| Formula | Space group | Theory | Result |
|---|---|---|---|
| intermetallic V2Ru | No. 63 | r2SCAN meta-GGA | shortest V–V bond length 2.54 Å; NN V–Ru separation 2.58 Å |
| intermetallic La3Pd8Ga3 | No. 12 | r2SCAN meta-GGA | NN Pd–Ga separation 2.52 Å; NN La–Pd separation 2.99 Å |
| silver copper fluoride (Ag3CuF7) | No. 8 | r2SCAN meta-GGA | NN Cu–F separation 1.90 Å; NN Ag–F separation 2.13 Å |
| strontium magnesium germanide (Sr2Mg6Ge3) | No. 189 | r2SCAN meta-GGA | NN Mg–Ge separation 2.67 Å; NN Sr–Mg separation 3.44 Å |
| vanadium antimonide (V3Sb2) | No. 12 | r2SCAN meta-GGA | shortest V–V bond length 2.63 Å; NN V–Sb separation 2.74 Å |
| intermetallic CoRhGa2 | No. 225 | r2SCAN meta-GGA | NN Co–Ga separation 2.55 Å; NN Rh–Ga separation 2.55 Å |
| barium tin telluride (BaSn2Te3) | No. 164 | r2SCAN+rVV10 | NN Sn–Te separation 3.21 Å; NN Ba–Te separation 3.45 Å |
| rubidium yttrium plutonium selenide (Rb3YPu2Se6) | No. 12 | r2SCAN+rVV10 | NN Y–Se separation 2.89 Å; NN Pu–Se separation 2.94 Å; NN Rb–Se separation 3.41 Å |
| Ca12Zn5In | Immm | r2SCAN meta-GGA | shortest Zn–Zn bond length 2.56 Å; NN Ca–Zn separation 3.06 Å; NN Ca–In separation 3.42 Å |
| YTiCo4 | F-43m | r2SCAN meta-GGA | shortest Co–Co bond length 2.45 Å; NN Ti–Co separation 2.88 Å; NN Y–Co separation 2.88 Å |
| LiHCl2 | No. 8 | r2SCAN+rVV10 | NN H–Cl separation 1.32 Å; NN Li–Cl separation 2.33 Å |
| intermetallic ThRuAl | No. 62 | r2SCAN meta-GGA | NN Ru–Al separation 2.64 Å; NN Th–Ru separation 2.95 Å |
| cesium rhenium hydride (Cs3ReH8) | No. 121 | r2SCAN meta-GGA | NN Re–H separation 1.70 Å; NN Cs–H separation 2.94 Å |
| C8H16Cl2CuHg2N8 | No. 2 | r2SCAN+rVV10 | NN N–H separation 1.02 Å; NN C–H separation 1.09 Å; NN C–N separation 1.16 Å; NN Cu–N separation 1.99 Å; NN Hg–C separation 2.04 Å; NN H–Cl separation 2.23 Å |
| silver copper fluoride (AgCu3F9) | No. 4 | r2SCAN+U | NN Cu–F separation 1.84 Å; NN Ag–F separation 2.13 Å |
| intermetallic RhPd5Zn6 | No. 65 | r2SCAN meta-GGA | NN Rh–Zn separation 2.59 Å; NN Pd–Zn separation 2.61 Å |
| K5HBr4 | No. 139 | r2SCAN+rVV10 | NN K–H separation 2.96 Å; NN K–Br separation 3.15 Å |
| intermetallic MnFeRh4Al2 | No. 123 | r2SCAN meta-GGA | NN Fe–Rh separation 2.58 Å; NN Rh–Al separation 2.58 Å; NN Mn–Rh separation 2.61 Å |
| sodium lithium thallium bromide (NaLi2Tl3Br6) | No. 12 | r2SCAN+rVV10 | NN Li–Br separation 2.72 Å; NN Na–Br separation 2.91 Å; NN Tl–Br separation 3.18 Å |
| barium scandium molybdenum oxide (Ba2ScMoO6) | No. 139 | r2SCAN+U | NN Mo–O separation 1.91 Å; NN Sc–O separation 2.10 Å; NN Ba–O separation 2.89 Å |
| Nb2WMo | P4/mmm | r2SCAN meta-GGA | NN Nb–Mo separation 2.79 Å; NN Nb–W separation 2.80 Å |
| europium gallium oxide (Eu3GaO6) | No. 36 | r2SCAN meta-GGA | NN Ga–O separation 1.83 Å; NN Eu–O separation 2.23 Å |
| intermetallic In2Bi | No. 69 | r2SCAN+rVV10 | shortest In–In bond length 3.24 Å; NN In–Bi separation 3.36 Å |
| Cs2SeBr4 | No. 139 | r2SCAN+rVV10 | NN Se–Br separation 2.62 Å; NN Cs–Br separation 3.65 Å |